DFT results

At the r²SCAN+rVV10//rev-vdW-DF2 level, the elementary step CF3C(O)CC(CF3)O* → CF2C(O)CC(CF3)O* + F* on the Al/Cu-terminated η2-CuAl(001) surface, with cell axes ordered b < c < a (remark: not checked against measurements) shows a ΔE_rxn (species adsorbed separately) of -1.93 eV. At the optB88-vdW//rev-vdW-DF2 level, the reaction Al(iPr-amd)Cl2* → AlCl2* + iPr-amd* on Al/Cu-terminated θ-CuAl2(101) (iPr-amd: N,N'-diisopropylacetamidinate) (remark: this method puts whole depositions too far uphill) shows a ΔE_rxn (species adsorbed separately) of 0.27 eV.